Simulation summary

Formula & System & Method & Remark & Vertical charge transition level above the Si0.5Ge0.5 VBM (charge -1 → -2) [eV] & E_relax after vertical transition (-1 → -2) [eV] & Vertical charge transition level above the Si0.5Ge0.5 VBM (charge -2 → -1) [eV] & E_relax after vertical transition (-2 → -1) [eV] & Configuration-coordinate difference ΔQ between the -1 and -2 charge states [amu^½ Å] \\
\hline
Si vacancy near the interface of pseudomorphic Si0.5Ge0.5 on Si(001) & Si side of interface 1, 3.4 Å in, site bound to 4 Si & HSE06 & one site in one model; the defect moves or rebonds away from this site; this method missed its lab check; includes rebonding & 0.65 & 0.31 & 0.19 & 0.15 & 3.6 \\